compound  case  theory  remark  segregation energy relative to a substitutional site in bulk Mo (negative = favorable segregation) [eV]
Zn solute at the Σ11 (113)/[1-10] symmetrical tilt grain boundary of bcc Mo  substituting for Mo 1.1 Å from the boundary plane, one solute atom per 0.99 nm²  DFT (r2SCAN)  this method missed its lab check  -0.42